First-principles data

HSE06+D3 gives C10H6Br2N2O4 (space group P-1) a computed minimum direct band gap of 2.330 eV.

GW (G0W0 from r2SCAN) gives HfO2 (space group Pbcn) (+1.5% uniaxial strain along [001]) a computed minimum direct band gap of 6.786 eV. When unstrained HfO2 (phase not stated) is measured, the smallest direct gap is 5.9 eV.

HSE06 predicts that Cu4Zn2SiGeSe4Te4 (space group No. 38) (at the lattice parameters of Cu4Zn2SiGeS4Te4) has a computed minimum direct band gap of 0.565 eV.

HSE06 predicts that Mg2Zn3S5 (space group Imm2) (-0.5% uniaxial strain along [010]) has a computed minimum direct band gap of 3.688 eV, an energy difference ΔE with respect to the unstrained lattice of 0.146 meV per atom and a stress along the uniaxial loading direction (positive for tension) of -0.378 GPa.

PBEsol predicts that Al4As3Sb (space group R3m) (+1% uniaxial strain along [0001]) has a computed minimum direct band gap of 0.614 eV.

r2SCAN0+SOC predicts that C6Br4O6Ru2 (space group No. 12) has a computed minimum direct band gap of 4.501 eV.

PBEsol gives ordered PtSe0.125S0.875 (space group No. 1) (-1.6% [010] uniaxial strain) (remark: doubtful: the gap is so narrow that the bands may be crossed or inverted) a computed minimum direct band gap of 0.171 eV.

r2SCAN gives C12H12Se4 (space group No. 12) (at p = 4.5 GPa) a computed minimum direct band gap of 1.488 eV.

HSE06 predicts that CO2 (carbon dioxide) (space group No. 136) has a computed minimum direct band gap of 8.953 eV.

r2SCAN predicts that YScGa2N4 (space group No. 160) has a computed minimum direct band gap of 1.387 eV.

PBEsol predicts that LuScCu2O2Se2 (space group P4mm) (-4.5% uniaxial strain along [110], other dimensions held) has a computed minimum direct band gap of 1.455 eV.

MN15 gives GaB2N2P (space group No. 156) a computed minimum direct band gap of 3.100 eV.

r2SCANh predicts that In4AlAsSb4 (space group No. 160) (biaxially strained by -1.5% in the (0001) plane) has a computed minimum direct band gap of 0.183 eV.

HLE16 gives Ge2HCl5 (space group No. 14) a computed minimum direct band gap of 4.196 eV.

PBEsol gives SrLaAgS2Se (space group No. 63) a computed minimum direct band gap of 1.828 eV.

HSE06 predicts that Pb4HfZr3S12 (space group No. 6) has a computed minimum direct band gap of 2.092 eV.

PBEsol gives elpasolite Cs2NaYBr6 (space group No. 225) (biaxially strained by -0.8% in the (001) plane) a computed minimum direct band gap of 4.139 eV.

HSE06 gives Be3Zn2CdSe3Te3 (space group No. 8) a computed minimum direct band gap of 1.839 eV.

MGGAC predicts that bcc SF6 (space group Im-3m) (at 4 GPa) has a computed minimum direct band gap of 8.199 eV.

rSCAN predicts that α-Bi2SeO5 (under +3.6% shear between [001] and [100]) has a computed minimum direct band gap of 3.383 eV.

r2SCAN0 predicts that K3InF6 (space group No. 87) has a computed minimum direct band gap of 8.905 eV.

AK13 gives C2H18CdN2O12S2 (space group No. 2) (biaxially strained by +1.6% in the (001) plane, cell otherwise fixed) a computed minimum direct band gap of 6.279 eV.

HSE06+D3(BJ) gives C7H8Te (space group No. 4) a computed minimum direct band gap of 3.640 eV and a directionally averaged hole effective mass (harmonic mean) of 2.416 m_0.

MS-PBEl gives FeC4O4 (space group No. 72) a computed minimum direct band gap of 2.647 eV.

HSE06 gives Cd6Zn2Se5Te3 (space group No. 156) a computed minimum direct band gap of 0.919 eV.

r2SCAN predicts that BaPb3S4 (space group P4/mmm) has a computed minimum direct band gap of 1.242 eV.

HISS predicts that ZrSnSSe3 (space group No. 8) (remark: doubtful) has a computed minimum direct band gap of 1.038 eV.

HSE06@PBE predicts that CdHgZn2Te4 (space group No. 8) (biaxially strained by +0.5% in the (001) plane) has a computed minimum direct band gap of 1.054 eV.

mBJ predicts that Ba2SrTa2O8 (space group No. 166) has a computed minimum direct band gap of 6.411 eV.

HSE06+D3(BJ) predicts that WS3 (tungsten trisulfide) (space group No. 60) (at p = 0.5 GPa) has a computed minimum direct band gap of 1.303 eV.

DD-RSH-CAM predicts that Cd3AsCl3 (space group Pm) has a computed minimum direct band gap of 2.434 eV.

DD-PBE0 gives Na3AlF6 (space group I4/mmm) a computed minimum direct band gap of 11.87 eV.